Calculated properties

Within HSE06, In substituting for Ca in cubic antiperovskite Ca$_{3}$OSn (site fraction 1/21) is found to have a calculated largest gap near E$_{F}$ of 0.471 eV and a calculated HOMO-LUMO gap of 0.000 eV.

Within r2SCAN, a neutral O vacancy in CaO$_{6}$Ra$_{2}$Se (Fm$\bar{3}$m) (supercell of 40 atoms) is found to have a calculated largest gap near E$_{F}$ of 1.545 eV and a calculated HOMO-LUMO gap of 1.545 eV.

Within HISS, Te substituting for S (site 1 of 4) in Hg3Zn3S4Se2 (Pmm2) (1 in 8) is found to have a calculated largest gap near E$_{F}$ of 1.370 eV and a calculated HOMO-LUMO gap of 1.370 eV.

Within LDA, Te substituting for Cl (site 1 of 2) in CaCl$_{2}$H (P$\bar{1}$) (site fraction 1/20) is found to have a calculated largest gap near E$_{F}$ of 3.662 eV and a calculated HOMO-LUMO gap of 0.024 eV.

CdMgO$_{4}$Zn$_{2}$ (R3m) was studied in HSEsol, where its calculated largest gap near E$_{F}$ equals 1.863 eV and its calculated HOMO-LUMO gap equals 1.863 eV.

Within HSE06, Sr substituting for Sc (site 1 of 2) in AlN$_{6}$Sc$_{4}$Y (C2/m) (site fraction 1/16) is found to have a calculated largest gap near E$_{F}$ of 1.315 eV and a calculated HOMO-LUMO gap of 0.000 eV.

Within BEEF-vdW, AgCNO (R$\bar{3}$) is found to have a calculated largest gap near E$_{F}$ of 2.949 eV and a calculated HOMO-LUMO gap of 2.949 eV.

As measured, undoped CdSe (hexagonal, P63mc) has a band gap of 1.74 eV. Hf substituting for Cd in B1 cadmium selenide (dopant: Hf, 6.25%) was studied in HSE06, where its calculated largest gap near E$_{F}$ equals 0.403 eV and its calculated HOMO-LUMO gap equals 0.000 eV.